Calculated properties

rhombohedral Ga3 In1 La4 in R-3m, no. 166, (11-20) face, 5.3 Å thick film | GGA-PBEsol (remark: doubtful: the cells may differ in a second way, such as a distortion that only some of them made, so their differences needn't come from the stated change) | work function 2.90 eV
ScSbTe in Pnma, (100) surface, 15.0 Å film | HSE06 | work function 4.85 eV
orthorhombic Ge6 Nb2 Ti1 in C222, no. 21, (001) face, 13.5 Å thick film | r²SCAN | work function 4.20 eV
orthorhombic Au1 Hf1 In1 in Cmcm, no. 63, (001) face, 8.4 Å thick film | GGA-PBEsol | work function 3.94 eV
tetragonal Ca1 Fe1 Ni1 Si2 in I-4m2, no. 119, (100) face, 11.6 Å thick film | r²SCAN (remark: doubtful) | work function 4.04 eV
monoclinic Ni1 Pd1 Y4 in C2/c, no. 15, (001) face, 7.7 Å thick film | r²SCAN+rVV10 | work function 3.24 eV
tetragonal Ag4 Au1 Ba5 in P4/mmm, no. 123, (110) face, 8.5 Å thick film | GGA-PBEsol | work function 2.50 eV
orthorhombic Ni1 Pt5 in Cmmm, no. 65, (010) face, 5.8 Å thick film | HSE06 | work function 5.61 eV
orthorhombic Ag1 In1 S3 Ti1 in Cmcm, no. 63, (010) face, 7.6 Å thick film | LDA | work function 4.71 eV
LaCoAl in Pbcm, (100) surface, 11.1 Å film | r²SCAN | work function 2.22 eV
orthorhombic Cu1 Fe1 Pd3 in Cmcm, no. 63, (100) face, 3.9 Å thick film | HISS | work function 4.73 eV
tetragonal Au5 Mg1 Sr1 in I-4m2, no. 119, (100) face, 7.1 Å thick film | GGA-PBEsol (remark: doubtful) | work function 4.46 eV
monoclinic Cr1 I3 Rb1 in C2/m, no. 12, (100) face, 13.6 Å thick film | r²SCAN (remark: doubtful: the cell's symmetry or starting geometry may have kept it from a lower structure) | work function 3.84 eV
Ag1 Ni2 Si1, film, in (110) orientation,, thickness: approx. 8 Å, indexing: ordered cell, substitution: Au for outermost Ag | HSE06 | work function 4.77 eV
PtNi2Si4 in R-3m, (11-20) surface, 9.2 Å film | LDA | work function 4.99 eV
Au2SbTe in R-3m, (11-20) surface, 4.0 Å film | r²SCAN | work function 4.69 eV
tetragonal Ag2 Ba1 Bi2 in P4/nmm, no. 129, (100) face, 7.4 Å thick film | HSE06 | work function 4.09 eV
tetragonal Ge2 Si2 Ta1 W1 in P4/mmm, no. 123, (110) face, 9.3 Å thick film | GGA-PBEsol | work function 4.41 eV
RhPt2Zn in I4/mmm, (100) surface, 3.8 Å film | WC | work function 5.19 eV
tetragonal Al3 Co2 Cu1 in P4/mmm, no. 123, (110) face, 6.0 Å thick film | GGA-PBEsol | work function 4.79 eV
tetragonal Au1 Pt4 in I4/m, no. 87, (101) face, 10.0 Å thick film | optPBE-vdW | work function 5.42 eV
hcp Ag in P6<sub>3</sub>/mmc, no. 194, (10-11) face, 8.8 Å thick film | BEEF-vdW | work function 4.55 eV [expt.: Ag (phase not stated): work function 4.23 eV (average of widely scattered measurements)]
tetragonal In3 La1 Y2 in P4/mmm, no. 123, (110) face, 8.0 Å thick film | GGA-PBEsol (remark: doubtful: the cells may differ in a second way, such as a distortion that only some of them made, so their differences needn't come from the stated change) | work function 3.61 eV
Sc4FeGa, (010) film, about 12 Å thick (on the ordered crystal's own axes), with Mg for the outermost Sc | HSE06 | work function 3.55 eV